Calculated properties

When In4GaAlN6 (P3m1, no. 156) is calculated with PET-OMAD-S+D3(BJ) (machine-learned potential) (remark: without LO-TO splitting), the highest phonon wavenumber at q = 0 (without LO–TO splitting) is 755 cm^-1.